Calculations on NbNiSn in F-43m, #216 with PBEsol yield a bulk resistivity at room temperature of 68 μΩ cm.

With PBE0-1/3, we obtain for AlB2P3 in P3m1, #156 (at 4 gigapascals) a calculated lowest direct band-gap energy E_dir of 3.389 eV.

With MACE-MPA-0 (machine-learned potential), we obtain for CaMn2NSi2 in I4/mmm, #139 (remark: not the ground state) a volume per atom of 14 Å3/atom.

Calculations on COZr2 in P4mm, #99 with r2SCAN yield a heat of formation of -1.9 eV per atom.